Computed values

[GGA-PBEsol] orthorhombic BaIrAs2 (Cmcm): energy of formation = -0.7 eV/atom
[GGA-PBEsol] MgSc6Sn (P-6m2): energy of formation = -0.2 eV/atom
[PET-OMat-S (machine-learned potential)] BaSr2CaS4 (Cmmm): energy of formation = -2.1 eV/atom
[DFT-LDA] monoclinic ZrS2Br2 (C2/m), two-dimensional structure, 1L (remark: doubtful: it includes the strain energy of another functional's geometry): energy of formation = -1.5 eV/atom